rev-vdW-DF2 gives WMoTe4 (space group P-6m2) (remark: doubtful) a harmonic average of the effective mass of holes over crystal directions of 1.418 m0.
r2SCAN gives Rb2SnAs2 (space group No. 72) (on the lattice of Cs2SnAs2) a harmonic average of the effective mass of holes over crystal directions of 1.362 m0.
PBE gives SbTaN2O (space group No. 69) a harmonic average of the effective mass of holes over crystal directions of 0.157 m0.
rev-vdW-DF2 gives WMoSTe3 (space group P3m1) (-1.2% biaxial strain in the (0001) plane) a harmonic average of the effective mass of holes over crystal directions of 1.481 m0, a strain-induced change in total energy of 4.060 meV/atom and a mean in-plane stress σ_∥ (positive = tensile) of -2.265 GPa.
r2SCAN predicts that TiZrO4 (space group No. 166) (at 5 GPa) has a harmonic average of the effective mass of holes over crystal directions of 0.728 m0.
mBJ gives VF2 (space group P42/mnm) (+1% biaxial strain in the (001) plane) a harmonic average of the effective mass of holes over crystal directions of 4.629 m0 and a maximum local spin moment of 2.760 μB.
r2SCAN+D3(BJ) gives Sn4S7Se (space group No. 156) (+3% uniaxial strain along [0001]) a harmonic average of the effective mass of holes over crystal directions of 0.542 m0.
LDA gives an atomically thin sheet of HfZrN2Br2 (+1.5% uniaxial strain in its plane, at right angles to a shortest lattice vector) a harmonic average of the effective mass of holes over crystal directions of 1.506 m0, a strain-induced change in total energy of 1.709 meV/atom and a uniaxial stress (tension positive) of 2.138 N/m.